Simulation summary

α-Al2O3 (R-3c, rhombohedral), F-N pair (FO–NO), charge -1, spin 1/2, about C1 symmetry, nucleus: Al with 5 O at 1.87 to 2.11 Å, with the most spin
functional: HSE06
remark: this charge is never the stable one; the isotropic part lacks core polarization
isotropic ²⁷Al hyperfine coupling a: 1621 MHz
axial ²⁷Al hyperfine coupling b (A∥ = a + 2b): 34.3 MHz

AlN, B-Hf pair (BAl–HfAl), charge 0, spin 1/2, about C1 symmetry, nucleus: Al with 4 N at 1.88 to 1.95 Å, 2.87 Å from the atom with the most spin
functional: DD-PBE0 on HSE06 geometries
remark: the isotropic part lacks core polarization
isotropic ²⁷Al hyperfine coupling a: 4.70 MHz
axial ²⁷Al hyperfine coupling b (A∥ = a + 2b): 5.48 MHz